{"compound": "Ti3Ir2Pt", "space_group": "P4/mmm", "system": "(101) surface, 11.1 Å film", "method": "r2SCAN+SOC", "workfunction [eV]": 4.2}
{"compound": "ZnMoF₆", "system": "niobium dopant on a molybdenum site (Nb_Mo) in a sheet, 1 out of 4", "method": "PBEsol", "workfunction [eV]": 5.6}
{"compound": "HfTaNb", "space_group": "P3m1", "system": "(11-20) surface, 4.7 Å film", "method": "PBEsol", "workfunction [eV]": 4.4}
{"compound": "YZr₂Ga", "space_group": "Cmcm", "system": "(010) facet, thickness t = 10.3 Å", "method": "HISS", "workfunction [eV]": 3.2}